Computed values

gold cluster (n = 5) on a bare InP(110) substrate was studied in r²SCAN+rVV10 (remark: this method missed its lab check; reactions weren't searched for, so a lower one may exist), where its energy of the configuration with broken surface bonds relative to the lowest-energy intact one equals -0.44 eV.
Within r²SCAN+rVV10, iron cluster (n = 4) on a bare GaN(10-10) substrate (remark: this method missed its lab check; reactions weren't searched for, so a lower one may exist) is found to have an energy of the configuration with broken surface bonds relative to the lowest-energy intact one of -0.54 eV.
W_3 cluster on monolayer MoTe2 was studied in r²SCAN+rVV10 (remark: this method missed its lab check; reactions weren't searched for, so a lower one may exist), where its energy of the configuration with broken surface bonds relative to the lowest-energy intact one equals -8.52 eV.
a 5-atom Mg cluster on monolayer 1T-PtSe2 was studied in r²SCAN+rVV10 (remark: this method missed its lab check; reactions weren't searched for, so a lower one may exist), where its energy of the configuration with broken surface bonds relative to the lowest-energy intact one equals -5.99 eV.
Au_3 cluster on TiN(111) with F at 100% of the next-layer N sites was studied in r²SCAN+rVV10 (remark: an idealized termination; this method missed its lab check; reactions weren't searched for, so a lower one may exist), where its energy of the configuration with broken surface bonds relative to the lowest-energy intact one equals -0.15 eV.
W_5 adsorbed on C54-phase TiSi2(001), clean surface was studied in r²SCAN+rVV10 (remark: the thin slab distorts; the surface is metastable, as it has a lower form; this method missed its lab check; reactions weren't searched for, so a lower one may exist), where its energy of the configuration with broken surface bonds relative to the lowest-energy intact one equals -3.41 eV.
a 4-atom Ti cluster on monolayer MoSe2 was studied in r²SCAN+rVV10 (remark: this method missed its lab check; reactions weren't searched for, so a lower one may exist), where its energy of the configuration with broken surface bonds relative to the lowest-energy intact one equals -5.22 eV.